compound & symmetry & method & remark & energy of mixing from LiF and NaF in the Fm-3m structure [meV/atom] \\
\hline
NaLi₂F₃ & Immm, #71 & GGA-PBEsol & doubtful: the cell and its end members may not have kept one structure & 46.03 \\
Na₃LiF₄ & Pm3̄m, #221 & WC & doubtful: it includes the strain energy of another functional's geometry & 51.57 \\